Q: What does DFT-LDA give for perovskite SrZrO3:Al,Nb (1 Al_Zr + 1 Nb_Zr per 8 f.u.) (minimum-energy configuration among those sampled, fully optimized, P-1 symmetry, a ≤ b ≤ c in pseudocubic notation) (remark: not checked against measurements)?
A: The lattice constant a is 4.003 Å, the lattice constant b is 4.005 Å, the lattice constant c is 4.011 Å, the volume per formula unit is 64.30 Å³, the mean bond angle at the anions that join octahedra is 159.5 degrees and the largest deviation of a cell angle from 90° is 0.1 degrees.

Task: estimate the hybrid DFT (HSE06) result for an As dangling bond (backed by two Ga and one Al) with added H near the interface of Al2O3 on As-terminated GaAs(001) (1.0 Å into the GaAs from interface 2, the lower As-terminated (001) face of GaAs against Al2O3) (remark: one site in one model; a lower structure may be missing; not checked against measurements).
Answer: passivation reaction energy (negative if exothermic) exchanging atoms with H2 molecules (Fermi level at mid-gap of GaAs) 0.44 eV

Q: What does r²SCAN with HSE06 band edges give for an Ir_B center in c-BAs?
A: The lowest stable charge is -1 e.

Q: What does rev-vdW-DF2 give for I loss from adsorbed cyclo[CH(SiI)CHCHCHCH] to give adsorbed cyclo[CH(Si)CHCHCHCH] and adsorbed I on Sc/Si-terminated ScSi(010) (axes ordered c < a < b) (remark: this method missed its lab check)?
A: The activation barrier from the adsorbed reactant is 0.08 eV.

Q: What does DFT (PBEsol) give for randomly distributed substitutional Rh on Al sites in Al3Sc (Pm-3m) (12.0 defects per 100 lattice sites, i.e. 16% of the Al sublattice)?
A: The root-mean-square displacement of the atoms from their lattice sites is 0.11 Å and the largest principal strain against the perfect crystal at equal volume (in any cell, uncertain by up to 2 points) is 0.4 %.

Task: estimate the RPBE ΔSCF on r²SCAN+rVV10 geometries result for a surface Ti atom (bonded to 8 Si, and to Cl of the adsorbate; 0.1 Å above the adsorbate-free surface's top heavy atom; one of 3 alike) beside reacted GaCl3 (split into Ga (on Si) and 3 × Cl (on Ti)) on pristine (001) facet of C54-type TiSi2 (surface coverage 0.64 nm⁻²) (remark: its lab check passed, but had no case like this; the thin slab distorts; the surface is metastable, as it has a lower form; other products may be lower).
Answer: core-level Ti 2p3/2 binding-energy shift (relative to the substrate's own line) 0.79 eV

Task: estimate the optB88-vdW//rev-vdW-DF2 result for the reaction SiBr* + H* → HBr* + Si* on Mo/Si-terminated tetragonal MoSi2(110) (remark: not checked against measurements).
Answer: reaction energy (each species adsorbed separately) 0.85 eV

Task: estimate the r²SCAN+rVV10 result for the reaction Y* + 3 F* + 2 H2(g) → Y vacancy + YH2F(g) + 2 HF(g) at a top Y atom (originally bonded to 3 O and 3 F) on fluorinated bixbyite Y2O3(111), with 3.1 F per nm² (1.94 nm² cell) (remark: this method missed its lab check on which materials etch).
Answer: overall reaction energy per atom removed 13.63 eV

Q: What does r²SCAN-D4//ωB97X-D3(BJ) give for the reactant complex of the gas-phase abstraction MoH2(EtCp)2 + OH → MoH2(cyclo[C(CHCH3)CHCHCHCH])(EtCp) + H2O (S = 1/2) (remark: not checked against measurements)?
A: The enthalpy at 298 K relative to the separated reactants is -156.9 kJ/mol.

Q: What does optB88-vdW//rev-vdW-DF2 give for the dissociation of adsorbed NH3 to adsorbed NH2 and H on Mo(110) with 1.7 preadsorbed acetylacetonate ligands per nm² (1.75 nm² cell, acac: acetylacetonate) (remark: the same calculation in rev-vdW-DF2 missed its lab check on clean surfaces' barriers; the search may have missed a lower arrangement of the layer; the clean surface's cell may differ in width)?
A: The energy of the transition state less that on the clean surface, both relative to the gas is 0.21 eV.

Task: estimate the r²SCAN+rVV10 result for the etch step *AlCl + HCl(g) → *AlCl-Cl + H (on 1 Cl) (HCl splitting its H-Cl bond; once the site has reacted with 1 HCl) on bare amorphous Al2O3 (at a site with one Al that starts bonded to O at 1.71, O at 1.79, O at 1.82 and Cl at 2.11 Å, 1.11 nm² cell) (remark: not checked against measurements; one patch of a glass that a learned potential made).
Answer: adsorption energy before reaction (negative if bound) -0.57 eV

Task: estimate the HSE06 ΔSCF on r²SCAN+rVV10 geometries result for a surface Zn atom (bonded to 3 O, and to Cl of the adsorbate; 1.3 Å below the adsorbate-free surface's top heavy atom; one of 2 alike) beside reacted TaCl5 (split into Cl4Ta (on O and Zn) and Cl (on Zn)) on hydroxylated (0001) surface of wurtzite ZnO with 5.6 bridging OH groups per nm² (surface coverage 0.92 nm⁻²) (remark: its lab check passed, but had no case like this; the slab has an unscreened polarization field; the slab's own field lowers the top's lines by roughly 0.2 eV against the substrate's; its calibration, in a metal, may not carry over; other products may be lower).
Answer: core-level Zn 2p3/2 binding energy (from the vacuum level of the adsorbate-free surface, calibrated to one measured line) 1024.37 eV

Q: What does harmonic transition-state theory on r²SCAN+rVV10//rev-vdW-DF2 give for the reaction CH3C(CH2)NH* → CH2C(CH2)NH* + H* on Hf/N-terminated HfN(100) (remark: the same calculation in rev-vdW-DF2 missed its lab check on barriers)?
A: The log10 of the forward rate constant in s⁻¹ (200 °C) is 1.7, the log10 of the forward rate constant in s⁻¹ (300 °C) is 3.5, the log10 of the forward rate constant in s⁻¹ (400 °C) is 4.8 and the log10 of the backward rate constant in s⁻¹ (300 °C, per site at unit coverages) is -0.5.

Q: What does r²SCAN on HSE06 geometries give for Be on Ga's site next to a vacancy of As in zinc-blende GaAs (F-43m) (charge +1, spin 1/2, about Cs symmetry, nucleus: Ga with 4 As at 2.45 to 2.47 Å, 4.04 Å from the atom with the most spin) (remark: this charge is never the stable one)?
A: The net spin on the atom (in its Voronoi cell) is 0.018 electrons.

Task: estimate the hybrid DFT (HSE06) result for Al on Zr's site next to interstitial H in HfZrO4 (Pc) (net spin 0 μB at charge 0 and 1 μB at charge -1) (remark: one charge is never the lowest (negative U); the host also self-traps holes; such values missed their lab check).
Answer: emission width at 0 K (hole capture at charge -1) 0.55 eV

Task: estimate the rev-vdW-DF2 result for the band of the O-H stretch of OH bonded to Hf and Si (one mode per cell) at the reacting site after the step O-HfCl3* + MeNH2 → O-HfCl2(NHMe)* + HCl (earlier: HfCl4 binds at O-H and loses Cl as HCl) on hydroxylated (101) face of α-cristobalite SiO2 with 4.9 OH nm⁻² present as single silanols (lateral cell size 1.6 nm²) (remark: not checked against measurements; the product may have lower forms).
Answer: infrared intensity (per cell, field normal to the surface) 14 km/mol

Task: estimate the HSE06 on r²SCAN geometries result for an O atom (bonded to 1 In and 3 Zn; 2.97 Å from the defect) at an O vacancy holding one H (charge +1; as H on metal; the missing O was bonded to 2 In and 2 Zn; nearest metals Zn at 1.8 Å, In at 2.2 Å, In at 2.2 Å, Zn at 2.9 Å and Zn at 3.5 Å) in amorphous 5:1:3 indium-gallium-zinc oxide (remark: such values missed their lab check; a learned potential made the glass).
Answer: quadrupole coupling C_Q of ¹⁷O 3.64 MHz

Task: estimate the LAK on r²SCAN geometries result for CdTe (F-43m) with Al on 3.12% of the Cd sites (4.5×10²⁰ cm⁻³) (periodic array of neutral dopants, at the undoped r2SCAN+rVV10 lattice, no spin-orbit coupling) (remark: not checked against measurements).
Answer: dopant scattering potential for electrons (rms matrix element times cell volume, between states 0.48 Å⁻¹ apart and 1.21 eV from the band edge) 83 eV Å³

Task: estimate the HSE06 on r²SCAN geometries result for an O atom (of a hydroxyl; neighbours Zn at 1.99 Å (which has 4 O), In at 2.30 Å (6 O), In at 2.46 Å (6 O); H at 0.983 Å; 0.98 Å from the defect) at interstitial H (charge +1; as a hydroxyl; nearest metals Zn at 2.4 Å, Zn at 2.6 Å, In at 2.7 Å, In at 2.9 Å and In at 2.9 Å) in amorphous In-Zn oxide (In:Zn = 2:1) (remark: such values missed their lab check; a learned potential made the glass).
Answer: quadrupole coupling C_Q of ¹⁷O -5.26 MHz and field-gradient asymmetry η 0.45

Task: estimate the LAK on r²SCAN geometries result for an O atom (bonded to 1 In, 1 Ga and 2 Zn; 1.91 Å from the defect) at interstitial H (charge +1; as a hydroxyl; nearest metals Zn at 2.4 Å, Zn at 2.4 Å, Zn at 2.5 Å, Zn at 2.7 Å and In at 2.7 Å) in amorphous 1:1:4 indium-gallium-zinc oxide (remark: such values missed their lab check; a learned potential made the glass).
Answer: quadrupole coupling C_Q of ¹⁷O 2.29 MHz

Task: estimate the r²SCAN on HSE06 geometries result for N on P's site next to P on In's site in zinc-blende InP (F-43m) (charge +1, spin 1/2, about C3v symmetry, nucleus: In with 4 P at 2.54 to 2.61 Å, 7.05 Å from the atom with the most spin, mean of 3 alike) (remark: this charge is never the stable one).
Answer: net spin on the atom (in its Voronoi cell) 0.004 electrons

Q: What does DFT (PBEsol) give for the band of the Hf-O stretch of O bonded to Hf and Mo (mixed with the Mo-O stretch of O bonded to three Hf and Mo; Hf-O stretch of O bonded to two Hf and Mo; one mode per cell) at the reacting site after the step MoO2Cl2 → MoO2Cl* + Cl* on HfO2(-111) (monoclinic, clean surface) (lateral cell size 1.3 nm²) (remark: such values missed their lab check in r2SCAN+rVV10; the product may have lower forms)?
A: The harmonic wavenumber is 476 cm-1.

Task: estimate the hybrid DFT (HSE06) result for Ir on Sn's site in Zn2SnO4 (P4122).
Answer: highest stable charge 2 e and lowest stable charge -1 e

Q: What does PBE0-D3(BJ)/SMD//B3LYP-D4 give for the cleavage of the Si–O bond by aqueous HF2⁻ in the Si(OH)2F-OSiH3 cluster model of SiO2 (no added explicit water, 1 mol L⁻¹ etchant, associative reaction path) (remark: this method missed its lab check; the change with temperature is unreliable; with so few waters the barrier may be far off)?
A: The log10 of the Eyring rate per bond in s⁻¹ (80 °C, 1 mol/L of etchant) is 6.6.